According to revM06, CeNF (space group R-3m, #166) has a computed energy gap of 4.3 eV.

At the hybrid DFT (HSE06) level, Ba3CaAg4Se2Te2F4 (space group I4mm, #107) shows a ΔEf of -2.1 eV/atom.

At the MEAM (force field) level, Fe7Co3 (space group P3m1, #156) shows a softest optical mode frequency at q = 0 (negative if unstable) of 37.29 cm⁻¹.

According to GAM, BaSrCrNbO6 (space group F-43m, #216) (magnetic moments reversed on every other (111) plane) has a volume of 13 Å³ per atom.

According to DD-PBE0, NaAgC2 (space group P4_2/mmc, #131) has a computed energy gap of 3.2 eV.

At the HSE06+D3(BJ) level, SnPd2Te3Se3 (space group P3m1, #156) shows a computed energy gap of 0.0 eV.

According to EV93, LaMnSb2 (space group P4/nmm, #129) has a magnetic moment per atom of 0.0 μ_B/atom.

According to r²SCAN+rVV10, SnSe2 (space group R-3m) has a ΔEf of -0.4 eV/atom. As measured, SnSe2 (P-3m1) has a formation enthalpy of -125 kJ/mol (298 K).

According to PET-MAD-S 1.6 (machine-learned potential), BaCuAlH6 (space group F-43m) has a ΔEf of -0.2 eV/atom.

At the DFT (r2SCAN) level, ZnZrF6 (space group P-31c, #163) shows a volume of 14 Å³ per atom.

According to HSEsol, Gd2Ag2In (space group P4/mbm, #127) (remark: without LO-TO splitting) has a highest phonon wavenumber at q = 0 (without LO–TO splitting) of 166 cm⁻¹.

At the SevenNet-l3i5+D3(BJ) (machine-learned potential) level, C2H3AgClN (space group P2_1/m, #11) (P = 1.5 GPa) shows a volume of 12 Å³ per atom.

According to PET-MAD-S 1.6 (machine-learned potential), In3AlGa2P3Sb3 (space group P31m, #157) (remark: without LO-TO splitting) has a highest phonon wavenumber at q = 0 (without LO–TO splitting) of 403 cm⁻¹.

At the DFT (r2SCAN) level, BaSrCu2O8 (space group P1, #1) shows a unit-cell parameter a of 4.601 angstrom, a lattice constant b of 5.908 angstrom, a c lattice constant of 6.237 angstrom, a ρ of 4.828 g cm⁻³ and an average nearest-neighbour interatomic distance of 1.760 angstrom.

At the DFT (r2SCAN) level, Nb11Ru (space group Immm, #71) (uniaxial strain ε = -1.5% along [010]) shows a volume of 17 Å³ per atom.

At the DFT (r2SCAN) level, CoPt4Fe3 (space group I4/mmm, #139) (remark: not the ground state) shows a volume of 14 Å³ per atom.